thermal NiSi ALD on the Ni/Si-terminated (111) face of NiSi with (η⁵-C5H5)Ni(NO) in the first half-cycle and SiH3CH3 in the second, doses: 10 Pa for 2 s then 100 Pa for 10 s, with 5 s purges; a mean-field microkinetic model on optB88-vdW//rev-vdW-DF2 (worse than guessing on published processes) (remark: this model missed its lab check; the model has no sink for the precursor's carbon, so any that stays limits growth; saturation is unsure, as dense layers rebuild the surface; no growth of NiSi, with solid SiO2 favoured; that may be false, as this functional puts deposition too far uphill; not yet steady); net areal density of Ni atoms added per cycle at 400 °C 0.00 atoms/nm²; net areal density of Si atoms added per cycle at 400 °C 0.00 atoms/nm²
thermal ALD of Ni2Si on Ni-terminated δ-Ni2Si(100) (axes b < a < c) from Ni(dmap)2, then SiCl4, then H2, doses: 10 Pa for 2 s then 100 Pa for 10 s then 100 Pa for 10 s, with 5 s purges, dmap: 1-dimethylamino-2-propoxide; a mean-field microkinetic model on rev-vdW-DF2 (worse than guessing on published processes) (remark: this model missed its lab check; growth from the precursor alone may be false; the model has no sink for the precursor's carbon, so any that stays limits growth; self-limited growth, off the film's composition); net areal density of Ni atoms added per cycle at 200 °C 5.7 atoms/nm²; net areal density of Si atoms added per cycle at 200 °C 0.57 atoms/nm²; net areal density of Ni atoms added per cycle at 300 °C 8.5 atoms/nm²; net areal density of Si atoms added per cycle at 300 °C 1.5 atoms/nm²; net areal density of Ni atoms added per cycle at 400 °C 6.3 atoms/nm²; net areal density of Si atoms added per cycle at 400 °C 1.8 atoms/nm²
thermal ALD of NiSi2 on Si-terminated NiSi2(111) from Ni(CH2CHCH2)2, then SiHCl3, then H2, doses: 10 Pa for 2 s then 100 Pa for 10 s then 100 Pa for 10 s, with 5 s purges; a mean-field microkinetic model on RPBE//rev-vdW-DF2 (worse than guessing on published processes) (remark: this model missed its lab check; growth from the precursor alone may be false; the model has no sink for the precursor's carbon, so any that stays limits growth; saturation is unsure, as dense layers rebuild the surface; unlimited, CVD-like growth from an endless supply of gas, off the film's composition); net areal density of Ni atoms added per cycle at 400 °C 1200 atoms/nm²; net areal density of Si atoms added per cycle at 400 °C 0.00 atoms/nm²